Simulation summary

K2Ir5In2Sn8 [P-3m1, #164] | r2SCAN+rVV10 | weighted surface energy of the Wulff shape 0.35 J m-2 | Wulff area ratio A_{hkl}/A_total for the dominant form 70 % | ECS flatness 4.54 | equilibrium crystal shape (ECS) elongation 1 | Wulff shape sphericity Ψ 0.63 | formation energy of a 5-nanometer particle -0.152 eV/atom
CsPr3Ru4Ir4Si8 [P4/mmm] | r²SCAN | weighted surface energy of the Wulff shape 0.76 J m-2 | Wulff area ratio A_{hkl}/A_total for the dominant form 70 % | ECS flatness 4.81 | equilibrium crystal shape (ECS) elongation 1 | Wulff shape sphericity Ψ 0.64 | formation energy of a 5-nanometer particle -0.697 eV/atom
RbYHf2O6 [P21/c] | r2SCAN+rVV10 | weighted surface energy of the Wulff shape 0.61 J m-2 | Wulff area ratio A_{hkl}/A_total for the dominant form 71 % | ECS flatness 4.36 | equilibrium crystal shape (ECS) elongation 1.07 | Wulff shape sphericity Ψ 0.63 | formation energy of a 5-nanometer particle -3.454 eV/atom
AcNiO3 [Pm-3m, #221] | r²SCAN | weighted surface energy of the Wulff shape 1.51 J m-2 | ECS flatness 1 | equilibrium crystal shape (ECS) elongation 1 | Wulff shape sphericity Ψ 0.97 | formation energy of a 5-nanometer particle -2.344 eV/atom
Zr2O3 (zirconium sesquioxide) [P-4m2, #115] | r²SCAN | weighted surface energy of the Wulff shape 1.68 J m-2 | Wulff area ratio A_{hkl}/A_total for the dominant form 39 % | ECS flatness 1.12 | equilibrium crystal shape (ECS) elongation 1 | Wulff shape sphericity Ψ 0.94 | formation energy of a 5-nanometer particle -3.233 eV/atom
alpha-Ta3Ge, face: (0 0 1) | r²SCAN | weighted surface energy of the Wulff shape 2.45 J m-2 | Wulff area ratio A_{hkl}/A_total for the dominant form 28 % | ECS flatness 1 | equilibrium crystal shape (ECS) elongation 1.05 | Wulff shape sphericity Ψ 0.97 | formation energy of a 5-nanometer particle 0.018 eV/atom
CsTi4W6In4 [P4/mmm, #123] | r2SCAN+rVV10 | weighted surface energy of the Wulff shape 0.84 J m-2 | Wulff area ratio A_{hkl}/A_total for the dominant form 60 % | equilibrium crystal shape (ECS) elongation 1
HfTi2O6 [C2/m] | r²SCAN | weighted surface energy of the Wulff shape 0.96 J m-2 | Wulff area ratio A_{hkl}/A_total for the dominant form 38 % | ECS flatness 1.04 | equilibrium crystal shape (ECS) elongation 1.47 | Wulff shape sphericity Ψ 0.88 | formation energy of a 5-nanometer particle -3.321 eV/atom
Rh7AsP3 [I4/mmm, #139] | r²SCAN | weighted surface energy of the Wulff shape 0.66 J m-2 | Wulff area ratio A_{hkl}/A_total for the dominant form 74 % | ECS flatness 5.65 | equilibrium crystal shape (ECS) elongation 1 | Wulff shape sphericity Ψ 0.59 | formation energy of a 5-nanometer particle -0.624 eV/atom
Ta3Al2C [P4132, #213] | r²SCAN | weighted surface energy of the Wulff shape 2.59 J m-2 | ECS flatness 1 | equilibrium crystal shape (ECS) elongation 1 | Wulff shape sphericity Ψ 0.98 | formation energy of a 5-nanometer particle -0.239 eV/atom
NaAlS2 [P-4m2], face: (0 0 1) | r2SCAN+rVV10 | weighted surface energy of the Wulff shape 0.49 J m-2 | ECS flatness 1.11 | equilibrium crystal shape (ECS) elongation 1 | Wulff shape sphericity Ψ 0.90 | formation energy of a 5-nanometer particle -1.250 eV/atom | {001} Wulff area fraction 30 %
hexagonal potassium lanthanum fluoride [P-6, #174] | r²SCAN | weighted surface energy of the Wulff shape 0.58 J m-2 | Wulff area ratio A_{hkl}/A_total for the dominant form 30 % | ECS flatness 1 | equilibrium crystal shape (ECS) elongation 1.09 | Wulff shape sphericity Ψ 0.97 | formation energy of a 5-nanometer particle -3.951 eV/atom
RaNiC2 [P4/nmm, #129] | r²SCAN | weighted surface energy of the Wulff shape 0.55 J m-2 | Wulff area ratio A_{hkl}/A_total for the dominant form 66 % | ECS flatness 1 | equilibrium crystal shape (ECS) elongation 2.06 | Wulff shape sphericity Ψ 0.83 | formation energy of a 5-nanometer particle 0.056 eV/atom
beta-barium orthotitanate | r²SCAN | weighted surface energy of the Wulff shape 0.70 J m-2 | Wulff area ratio A_{hkl}/A_total for the dominant form 20 % | ECS flatness 1.02 | equilibrium crystal shape (ECS) elongation 1.05 | Wulff shape sphericity Ψ 0.95 | formation energy of a 5-nanometer particle -3.188 eV/atom
Cs2HfO3 [Cmcm, #63] | r²SCAN | weighted surface energy of the Wulff shape 0.41 J m-2 | Wulff area ratio A_{hkl}/A_total for the dominant form 46 % | ECS flatness 1.04 | equilibrium crystal shape (ECS) elongation 1.85 | Wulff shape sphericity Ψ 0.89 | formation energy of a 5-nanometer particle -2.622 eV/atom
NaSc4N3 [R-3m, #166] | r²SCAN | weighted surface energy of the Wulff shape 0.93 J m-2 | Wulff area ratio A_{hkl}/A_total for the dominant form 53 % | ECS flatness 1.68 | equilibrium crystal shape (ECS) elongation 1 | formation energy of a 5-nanometer particle -1.439 eV/atom
TiS2 [Pnma] | r2SCAN+rVV10 | weighted surface energy of the Wulff shape 0.54 J m-2 | Wulff area ratio A_{hkl}/A_total for the dominant form 44 % | ECS flatness 1.67 | equilibrium crystal shape (ECS) elongation 1.44 | Wulff shape sphericity Ψ 0.86 | formation energy of a 5-nanometer particle -1.387 eV/atom
GeNb3S6 [P63/mcm, #193] | r²SCAN | weighted surface energy of the Wulff shape 0.28 J m-2 | Wulff area ratio A_{hkl}/A_total for the dominant form 80 % | ECS flatness 8.63 | equilibrium crystal shape (ECS) elongation 1
CsZr12Ge12Sb8Te4 [Fmmm, #69] | r2SCAN+rVV10 | weighted surface energy of the Wulff shape 0.46 J m-2 | Wulff area ratio A_{hkl}/A_total for the dominant form 73 % | ECS flatness 5.39 | equilibrium crystal shape (ECS) elongation 1.01 | Wulff shape sphericity Ψ 0.60 | formation energy of a 5-nanometer particle -0.612 eV/atom
V12O19 [P-1, #2] | r²SCAN | weighted surface energy of the Wulff shape 1.01 J m-2 | Wulff area ratio A_{hkl}/A_total for the dominant form 40 % | ECS flatness 1.63 | equilibrium crystal shape (ECS) elongation 1.06 | Wulff shape sphericity Ψ 0.86 | formation energy of a 5-nanometer particle -2.502 eV/atom
Tl2ZnB2O5 [C2, #5] | r²SCAN | weighted surface energy of the Wulff shape 0.24 J m-2 | Wulff area ratio A_{hkl}/A_total for the dominant form 61 %
HgZn3Si12P3 [P-31m, #162] | r2SCAN+rVV10 | weighted surface energy of the Wulff shape 0.48 J m-2 | Wulff area ratio A_{hkl}/A_total for the dominant form 73 % | ECS flatness 5.06 | equilibrium crystal shape (ECS) elongation 1 | Wulff shape sphericity Ψ 0.61 | formation energy of a 5-nanometer particle 0.074 eV/atom
V3W13SnSb [I4mm] | r²SCAN | weighted surface energy of the Wulff shape 0.86 J m-2 | Wulff area ratio A_{hkl}/A_total for the dominant form 82 % | equilibrium crystal shape (ECS) elongation 1
Ta3AuAl2C [Fd-3m, #227] | r²SCAN | weighted surface energy of the Wulff shape 2.36 J m-2 | ECS flatness 1 | equilibrium crystal shape (ECS) elongation 1 | Wulff shape sphericity Ψ 0.97 | formation energy of a 5-nanometer particle -0.291 eV/atom